Calculated properties

We ran PBEsol on Zr3Ta2C5(100) surface (space group #166) (slab thickness = 11.2 Å) (remark: doubtful: it includes the strain energy of another functional's geometry) and found that its surface energy is 4.44 J m⁻².

When ordered In0.6Ga0.4As(010) surface (space group #8) (slab thickness = 4.2 Å) is calculated with PBE, the surface energy is 0.37 J m⁻².

When the (100) surface of Ti2SiGe (space group C2/m) (6.5 Å film) is calculated with PET-MAD-S 1.6 (machine-learned potential), the surface energy is 1.03 J m⁻².

When the (100) surface of orthorhombic ZnSiN2 (space group Pna21) (13.2 Å film) is calculated with PET-OMat-S (machine-learned potential), the surface energy is 1.85 J m⁻².

When Ni(111) surface (space group #225) (slab thickness = 6.1 Å) is calculated with PBE, the surface energy is 1.93 J m⁻². In the lab, Ni (Fm-3m) shows a mean surface energy of 2.385 J/m² (high temperature, printed temperature unit doubtful).

We ran SevenNet-l3i5 (machine-learned potential) on AgCdIn(110) surface (space group #69) (slab thickness = 7.0 Å) and found that its surface energy is 0.46 J m⁻².

When the (110) surface of AlCu (space group P4/mmm) (7.9 Å film) is calculated with EAM (force field), the surface energy is 1.26 J m⁻².

When TiW3Al2C2(11-20) surface (space group #156) (slab thickness = 7.5 Å) is calculated with PET-OMat-S (machine-learned potential), the surface energy is 2.49 J m⁻².

When Pt2Sn3(0001) surface (space group #194) (slab thickness = 19.5 Å) is calculated with r²SCAN, the surface energy is 0.84 J m⁻².

We ran MEAM (force field) on Fe2Co4Ni(100) surface (space group #12) (slab thickness = 9.9 Å) and found that its surface energy is 2.26 J m⁻².

We ran PBE on wurtzite CdSe(10-10) surface (space group #186) (slab thickness = 11.4 Å) and found that its surface energy is 0.24 J m⁻².

We ran PBE on the (110) surface of TiNbSi4 (space group F222) (4.2 Å film) and found that its surface energy is 1.90 J m⁻².